First-principles data

When triclinic GaLa3O12Sc4 (P-1) is calculated with MACE-MPA-0 (machine-learned potential), the energy of formation is -3.3 eV per atom.
We ran vdW-DF3-opt1 on GaAlP2 (I-42d) and found that its energy of formation is -0.5 eV per atom.
When monoclinic niobium pentoxide (Nb2O5) (P2_1/m) is calculated with rVV10, the energy of formation is -2.8 eV per atom. Experiment gives Nb2O5 (phase not stated) a formation enthalpy of -1901 kJ/mol (298 K).
When MgZn3Se3Te (P3m1) is calculated with GGA-PBEsol, the energy of formation is -0.7 eV per atom.